DFT results

| Compound | Space group | System | Method | Remark | Result |
|---|---|---|---|---|---|
| CuAl2-type iron digermanide | - | substitutional gold impurity at the germanium site (AuGe), on 1 of 16 sublattice sites | PBEsol+DMFT | - | largest screened d-shell local moment in the paramagnetic phase 0.905 Bohr magnetons; maximum equal-time d-shell moment 1.870 Bohr magnetons |
| Sc12FeAl3 | P4/mmm, tetragonal | substitutional zirconium impurity at the scandium site (ZrSc) (site 2 of 5), on 1 of 24 sublattice sites | PBEsol+DMFT | - | largest screened d-shell local moment in the paramagnetic phase 1.376 Bohr magnetons; maximum equal-time d-shell moment 2.231 Bohr magnetons |
| Mn3WO6 | R3 | - | PBEsol+DMFT | - | largest screened d-shell local moment in the paramagnetic phase 4.822 Bohr magnetons; maximum equal-time d-shell moment 4.840 Bohr magnetons |
| elemental chromium | Im-3m, cubic | - | PBEsol+DMFT | - | largest screened d-shell local moment in the paramagnetic phase 0.058 Bohr magnetons; maximum equal-time d-shell moment 1.924 Bohr magnetons |
| D019 MoCo3 | - | - | PBEsol+DMFT | - | largest screened d-shell local moment in the paramagnetic phase 0.229 Bohr magnetons; maximum equal-time d-shell moment 1.765 Bohr magnetons |
| WCr2PtN | P4/mmm, tetragonal | neutral antisite chromium on the tungsten sublattice (CrW), 40-atom simulation cell | PBEsol+DMFT | - | largest screened d-shell local moment in the paramagnetic phase 2.865 Bohr magnetons; maximum equal-time d-shell moment 3.277 Bohr magnetons |
| TiCr2 | Fd-3m | In substituting for Cr, 1 in 16 | PBEsol+DMFT | - | largest screened d-shell local moment in the paramagnetic phase 0.213 Bohr magnetons; maximum equal-time d-shell moment 2.014 Bohr magnetons |
| VW2TaS8 | P3m1 | neutral S vacancy (site 2 of 8), 36-atom cell | PBEsol+DMFT | - | largest screened d-shell local moment in the paramagnetic phase 0.589 Bohr magnetons; maximum equal-time d-shell moment 1.880 Bohr magnetons |
| CaNiPN | - | (100)-oriented film, ~7 Å thick, indexed on the ordered crystal's axes, outermost Ca replaced by Ba | PBEsol+DMFT | - | largest screened d-shell local moment in the paramagnetic phase 0.015 Bohr magnetons; maximum equal-time d-shell moment 0.762 Bohr magnetons; effective mass enhancement 1.024 |
| Ru2IrSi3 | P4/mmm, tetragonal | - | PBEsol+DMFT | - | largest screened d-shell local moment in the paramagnetic phase 0.102 Bohr magnetons; maximum equal-time d-shell moment 1.408 Bohr magnetons; effective mass enhancement 1.041 |
| ordered Ta0.75Nb0.25NO | C2, monoclinic | - | PBEsol+DMFT | - | largest screened d-shell local moment in the paramagnetic phase 0.057 Bohr magnetons; maximum equal-time d-shell moment 1.438 Bohr magnetons |
| FeCo3Ga2 | P4/mmm | (101) surface, 5.4 Å film | PBEsol+DMFT | - | largest screened d-shell local moment in the paramagnetic phase 2.519 Bohr magnetons; maximum equal-time d-shell moment 2.751 Bohr magnetons |
| olivine manganese(III) orthophosphate | - | - | PBEsol+DMFT | not the ground state | largest screened d-shell local moment in the paramagnetic phase 3.920 Bohr magnetons; maximum equal-time d-shell moment 3.991 Bohr magnetons |
| MnCoO4 | C2/m, monoclinic | - | PBEsol+DMFT | - | largest screened d-shell local moment in the paramagnetic phase 2.907 Bohr magnetons; maximum equal-time d-shell moment 3.129 Bohr magnetons |
| TaRh2Ga | P4/mmm, tetragonal | - | PBEsol+DMFT | - | largest screened d-shell local moment in the paramagnetic phase 0.027 Bohr magnetons; maximum equal-time d-shell moment 1.210 Bohr magnetons; effective mass enhancement 1.047 |
| Fe3Ir | R-3m, rhombohedral | - | PBEsol+DMFT | - | largest screened d-shell local moment in the paramagnetic phase 2.177 Bohr magnetons; maximum equal-time d-shell moment 2.560 Bohr magnetons |